Calculated properties

We ran scalar-relativistic ωB97M-V on an isolated neutral Ca–Bi atom pair (lowest electronic state found, head-on collision, by centre-of-mass energy) (remark: not checked against measurements; lacks spin-orbit coupling, which matters here) and found that its closest-approach distance at 1 eV is 2.322 angstrom, its closest-approach distance at 3 eV is 2.122 angstrom, its closest-approach distance at 10 eV is 1.820 angstrom, its closest-approach distance at 30 eV is 1.519 angstrom and its closest-approach distance at 100 eV is 1.190 angstrom.